Calculations on O on C's site next to P on C's site in 4H-SiC (P63mc) (4H polytype, charge +1, C1 symmetry, atom: the defect's O, with 2 Si as neighbours) with PBEsol at r²SCAN's lattice yield an Einstein frequency along the stiffest axis (all other atoms fixed) of 745 cm^-1. Calculations on C on O's site next to Si on Hf's site in monoclinic HfO2 (P21/c) (charge +2, at a 3-fold site of O, C1 symmetry, atom: the defect's Si, with 4 O and 1 C as neighbours) with r2SCAN yield an Einstein frequency along the stiffest axis (all other atoms fixed) of 610 cm^-1, an Einstein wavenumber along the intermediate principal axis (all other atoms fixed) of 531 cm^-1 and an Einstein-oscillator wavenumber ν̃_E for one atom vibrating along its axis of smallest force constant in an otherwise rigid lattice of 426 cm^-1. Calculations on Au on Si's site next to interstitial Si in diamond cubic Si (Fd-3m) (charge -1, C3v symmetry, atom: the defect's Si, with 1 Au and 9 Si as neighbours) with HSE06 at r²SCAN's lattice yield an Einstein wavenumber ν̃_E in the stiffest direction with the remaining atoms held fixed (supercell of 64 sites, one k-point) of 389 cm^-1. Calculations on Hf on Si's site next to P on Si's site in β-Si3N4 (P63/m) (charge -3, C1 symmetry, atom: the defect's P, with 2 N as neighbours) with RPBE at r²SCAN's lattice (remark: further local modes may be missing) yield an Einstein frequency along the stiffest axis (all other atoms fixed) of 395 cm^-1.